Simulation summary

formula, space group, case, functional, result
ordered Sn0.4Si0.6, No. 12, -, HSE06@PBE, calculated minimum vertical band gap 0.814 eV
ZrHfCo4Si4, No. 12, uniaxial [100] strain of +2%, PBE, "density of states within about 0.2 eV of the Fermi energy 0.496 states/eV per atom; E(ε) − E(0) 4.275 meV/atom; σ (uniaxial, tension positive) 5.219 GPa"